According to r²SCAN-D4/SMD//B3LYP-D4 with no outer waters, the aqueous conversion of [Sn(C2H7NO)(OH)(H2O)]⁺ (distorted seesaw, singlet, ligand bound by 1 alcohol OH and 1 amine N, protonated at coordinated alcohol O) to [Sn(C2H6NO)(H2O)2]⁺ (seesaw, singlet, ligand bound by 1 alcohol O and 1 amine N) (balanced by liquid water; ligand, in any protonation state: ethanolamine) (remark: not checked against measurements) has a standard Gibbs energy change at 25 °C of 4.9 kJ/mol.
At the LC-ωPBE-D3(BJ)/SMD//B3LYP-D4 with no outer waters level, the aqueous conversion of [Pb(SO4)2(H2O)3]²⁻ (roughly square pyramidal, singlet, ligand bound by 2 sulfuryl O) to [Pb(SO4)2]²⁻ (pyramidal, with the ion at the apex, singlet, ligand bound by 4 sulfuryl O) (balanced by liquid water; ligand, in any protonation state: sulfate) (remark: not checked against measurements) shows a standard Gibbs energy change at 25 °C of -19.2 kJ/mol.